Calculated properties

| formula | space group | system | theory | remark | result |
|---|---|---|---|---|---|
| Cs2Te3 | Cmc21 | Te vacancy, site 8b at 0.25 0.33 0.85 | r2SCAN+rVV10 with HSE06 band edges | - | ZPL energy for electron capture by the +1 charge state 0.75 eV; dFC (electron capture, initial charge state +1) 0.45 eV; average phonon energy for electron capture in charge state +1 7 meV; lower limit on the Huang–Rhys factor for electron capture by a center of charge +1 63.5; classical electron capture barrier ΔEb (initial charge +1) 0.05 eV |
| orthorhombic tin(II) sulfide | #62 | point defect Sn_i | r2SCAN+rVV10 with HSE06 band edges | - | ZPL energy for electron capture by the +1 charge state 0.61 eV; dFC (electron capture, initial charge state +1) 0.39 eV; average phonon energy for electron capture in charge state +1 14 meV; lower limit on the Huang–Rhys factor for electron capture by a center of charge +1 27.6; classical electron capture barrier ΔEb (initial charge +1) 0.03 eV |
| scheelite-type barium molybdate | #88 | point defect V_O | r2SCAN with HSE06 band edges | further charges may be stable | 0–0 transition energy for hole capture starting from charge state 0 3.54 eV; relaxation energy E_rel (hole capture, initial charge 0) 0.90 eV; PL peak position for radiative hole capture by the 0 charge state 2.63 eV; emission FWHM at 300 K for hole capture in charge state 0 0.57 eV |
| titania-B | - | point defect Ti_i | r2SCAN with HSE06 band edges | further charges may be stable | 0–0 transition energy for hole capture starting from charge state +3 2.93 eV; relaxation energy E_rel (hole capture, initial charge +3) 0.78 eV; avg. phonon energy (h⁺ capture at q = +3) 72 meV; lower bound to the Huang-Rhys S factor for hole capture at a centre in charge state +3 10.7; classical hole capture barrier from the configuration coordinate diagram (initial charge +3) 1.50 eV; PL peak position for radiative hole capture by the +3 charge state 2.16 eV |